r²SCAN run on Pt₅SnP (platinum tin phosphide) (P4/mmm), (101)-oriented surface, top layer a half-occupied layer of Pt, then Pt and Pt finished: tensile surface stress averaged over directions = 1.1 N/m